Computed values

When W at the Σ7 (0001) twist grain boundary in hcp Ru (substituting on the most compressed Ru site, one solute atom per 1.33 nm²) is calculated with r²SCAN (remark: this method missed its lab check), the segregation energy from a substitutional site in bulk Ru (negative if bound) is -0.04 eV.

When Cu at the coincidence interface of Ru(0001) with Ti-terminated TiN(111) (substituting on the most compressed Ru site, one solute atom per 1.01 nm², matched at 16:13 surface cells, rotated by 13.9°, TiN strained by 0.3% and 0.3%) is calculated with r²SCAN (remark: not checked against measurements; an idealized interface, with no sites tried inside the TiN), the segregation energy from a substitutional site in bulk Ru (negative if bound) is -0.27 eV.

When Ag at the coincidence-site-lattice interface Ru(0001)/β-Si3N4(0001) (Ru replaced by a solute atom 0.9 Å from the interface, coverage one solute per 1.58 nm², 25 and 3 surface cells matched, relative rotation 30°, Si3N4 strained 2.6% and 2.6%) is calculated with r²SCAN (remark: not checked against measurements; an idealized interface, with no sites tried inside the Si3N4), the segregation energy from a substitutional site in bulk Ru (negative if bound) is -0.71 eV.

When Ta at the coincidence interface of Ru(0001) with bcc Ta(110) (substituting on the most compressed Ru site, one solute atom per 0.76 nm², matched at 6:5 surface cells, rotated by 19.5°, Ta strained by 0.2% and -1.8%) is calculated with r²SCAN (remark: not checked against measurements; an idealized interface, with no sites tried inside the Ta), the segregation energy from a substitutional site in bulk Ru (negative if bound) is 0.04 eV.